Computed values

ruthenium bismuth iodide (RuBi4I2) (I4/m)
functional: r²SCAN with spin–orbit coupling
remark: The undoped crystal's own electrons and holes change the coefficient by 10 μV/K or more up to 10¹⁹ per cm³ at 600 K and up to 10²⁰ at 900 K, and the second set's often at heavier doping and lower temperature too. Those values, of which some even have their sign reversed, hang on the gap, and on giving electrons and holes the same relaxation time. r2SCAN usually makes a gap too narrow. HSE06 gives these bands a gap of 0.83 eV
thermopower S (undoped, a direction, 300 K): -647 μV/K
c-axis Seebeck coefficient αc (undoped, T = 300 K): -499 μV/K

calcium iridium antimonide (Ca2Ir2Sb) (C2/c)
functional: DFT (r2SCAN)
Vzz(Ir): -22.3 ×10²¹ V/m²
Ir-site field-gradient asymmetry parameter: 0.67